{"formula": "O₄SnTi", "sg": "Cmmm, No. 65", "xc": "the study of doping limits (r2SCAN, against HSE06's band edges)", "n-type dopability limit below the conduction-band minimum (CBM) [eV]": -0.31, "p-type Fermi level limit above E_v [eV]": 1.11}
{"formula": "C₆HfTa₅", "sg": "C2/m, No. 12", "xc": "r2SCAN", "mass density [g/cm^3]": 14.15, "E_compound − E_competing phases [meV atom⁻¹]": -2, "cohesive energy [eV atom⁻¹]": 8.40, "DOS at the Fermi level [per eV per atom]": 0.29}
{"formula": "AuCu₆Ge", "sg": "P6̄m2, No. 187", "xc": "r2SCAN+rVV10", "heat of formation [eV atom⁻¹]": 0.0}
{"formula": "OOsZr₃", "sg": "Cmcm, No. 63", "xc": "r2SCAN", "average volume per atom [Å3/atom]": 17}